Computed values

Q: What does hybrid DFT (HSE06) give for cubic SrPbAlTaO6 (F-43m)?
A: The formation enthalpy is -2.7 eV atom⁻¹.

Task: estimate the MACE-MPA-0+D3(BJ) (machine-learned potential) result for tetragonal LuHfTaO6 (P4_2nm).
Answer: incompressibility 206 GPa